## WC (P6̄m2, hexagonal), Ru in solid solution, rich limits set by the pure elements or spontaneous vacancies, ignoring other compounds
RPBE on r2SCAN geometries results
remark: the same calculation in r2SCAN missed its lab check
activation energy for W-vacancy-mediated diffusion at equilibrium under W-rich conditions, referenced to the most stable site: 9.71 eV
equilibrium activation energy for diffusion by the W vacancy mechanism, relative to its most stable site (C-rich limit): 9.30 eV